First-principles data

Formula & Space group & Case & Method & Remark & Result \\
\hline
W_Al at the coincidence-site-lattice interface between Al-terminated θ-CuAl₂(001) and Ta-terminated WC-type TaN(0001) & - & A = 1.08 nm² per solute, coincidence lattice of 3:15 surface meshes, azimuthal rotation 15°, TaN strained by 0.1% and -3.7% & DFT-PBEsol & the same calculation in r2SCAN missed its lab check; an idealized interface, with no sites tried inside the TaN; a lower, rearranged form isn't counted; the conductor would break within itself first; the fracture surfaces are metastable & Rice-Wang change in the work of separation per solute atom (negative if embrittling) (solute on the TaN fracture surface) 1.92 eV \\
S diffusion along the Σ5 (210)[001] symmetric tilt grain boundary in fcc Rh & - & - & RPBE & the same calculation in r2SCAN missed its lab check & segregation energy from its most stable site in bulk Rh (negative if bound) -1.65 eV \\
ZrSiO4 & I41/amd & B on O's site & DD-RSH-CAM & - & distance from the B atom to its nearest neighbour, O (charge +5) 1.46 Å; displacement of the B atom from the lattice site (charge +5) 1.86 Å; distance from the B atom to its nearest neighbour, O (charge +3) 1.46 Å; displacement of the B atom from the lattice site (charge +3) 1.85 Å; distance from the B atom to its nearest neighbour, O (charge +2) 1.48 Å; displacement of the B atom from the lattice site (charge +2) 1.49 Å \\
isolated Ni adatom on Al(111) under 1.5% biaxial tensile strain & - & - & transition-state theory on PBEsol with r2SCAN+rVV10's prefactor & not checked against measurements; the prefactor is assumed, and may be tenfold off; only a scale, as the barrier is under 3 kT & rate per path of exchange with a surface atom (25 °C) 5.8e+11 s⁻¹; rate per path of exchange with a surface atom (100 °C) 8.2e+11 s⁻¹; rate per path of exchange with a surface atom (250 °C) 1.2e+12 s⁻¹; rate per path of exchange with a surface atom (400 °C) 1.5e+12 s⁻¹ \\
a-In–Ga–Zn–O with cation ratio In:Ga:Zn = 5:1:6 & - & H atom (of a hydroxyl; nearest O at 0.974 and 2.00 Å; its O has Ga at 1.96 Å (which has 5 O), In at 2.18 Å (6 O), Zn at 2.33 Å (5 O)) at interstitial H (charge -1; as a hydroxyl; nearest metals Zn at 2.4 Å, Zn at 2.4 Å, Zn at 2.4 Å, Ga at 2.6 Å and In at 2.7 Å) & HSE06 on r2SCAN geometries & such values missed their lab check, which had only other elements; a learned potential made the glass; it may ionize in a larger cell; metals trap two of the electrons, and in HSE06 such forms are almost never as stable as charge +1; includes a lasting rearrangement of the glass & quadrupole coupling C_Q of ²H 0.264 MHz; field-gradient asymmetry η 0.04 \\
hydroxylated wurtzite ZnO(0001), with 5.6 bridging OH per nm² & - & recoil ejection of OH from the surface, COM kick to OH along the outward normal, 3 O-Zn bonds to slab, group's O at depth 0.96 Å from topmost atom, A_cell = 1.08 nm², T = 0 K & RPBE on r2SCAN geometries & not checked against measurements; not converged with the k-mesh & frozen-atom removal energy (to take neutral OH far away with every atom frozen) 3.57 eV \\
rutile SnO₂ & P4₂/mnm & nickel substitutional on tin (NiSn), charge -2, spin 1, about D2h symmetry, nucleus: Sn with 6 O at 1.99 to 2.09 Å, 3.67 Å from the atom with the most spin, mean of 4 alike & DD-PBE0 on HSE06 geometries & the isotropic part lacks core polarization & isotropic ¹¹⁹Sn hyperfine coupling a -22.8 MHz; axial ¹¹⁹Sn hyperfine coupling b (A∥ = a + 2b) -1.40 MHz \\
diamond-cubic Ge & - & arsenic on a lattice site neighboring phosphorus on a lattice site (AsGe–PGe), net magnetization 1 μB (q = +1), 0 μB (q = 0), metastable geometry for q = 0 & r2SCAN + one-dimensional multiphonon theory with HSE06 coupling & the pair isn't bound at some charges; from an extrapolated curve; such values missed their lab check badly, and real capture can be far faster & direct multiphonon capture cross-section at 300 K (hole capture at charge 0) 1.7e-15 cm² \\
sinoite (Si₂N₂O) & - & aluminum substitutional on silicon neighboring oxygen on the nitrogen site (AlSi–ON), charge -1, spin 1/2, about C1 symmetry, nucleus: N with 3 Si at 1.72 to 1.75 Å, 1.75 Å from the atom with the most spin & r2SCAN on HSE06 geometries & this charge is never the stable one; in a test radical the isotropic part was over 25% off the all-electron value & isotropic ¹⁴N hyperfine coupling a 28.9 MHz; axial ¹⁴N hyperfine coupling b (A∥ = a + 2b) 2.91 MHz \\
one Cl atom on free-standing graphene with a divacancy whose 4 rim atoms are replaced by N & - & where it lands & r2SCAN+rVV10 & - & distance from the sheet's mid-plane 2.33 Å; Bader charge of Cl -0.29 e; magnetic moment in the PAW sphere of Cl 0.48 μB; shortest distance from the guest Cl to the sheet's N 2.40 Å; largest displacement of an atom of the sheet 0.43 Å; net spin moment 1 μB \\
a-In–Ga–Zn–O with cation ratio In:Ga:Zn = 10:1:1 & - & O atom (bonded to 3 In and 1 Ga; 3.62 Å from the defect) at an O vacancy with one H 3.3 Å away (charge -1; as H on metal; the missing O was bonded to 2 Ga and 1 Zn; the metals nearest to the vacant site are Ga at 1.6 Å, In at 2.0 Å, Ga at 2.2 Å, Zn at 3.3 Å and In at 3.7 Å) & HSE06 on r2SCAN geometries & such values missed their lab check; a learned potential made the glass; it may ionize in a larger cell; metals trap two of the electrons, and in HSE06 such forms are almost never as stable as charge +1; includes a lasting rearrangement of the glass & quadrupole coupling C_Q of ¹⁷O 1.99 MHz \\
WC & P-6m2 & interstitial boron (Bᵢ), lowest-energy site, B coordinated by 3 C & DFT-r2SCAN & - & shortest B-C distance 1.67 Å; distance of B from the nearest ideal C site 1.68 Å \\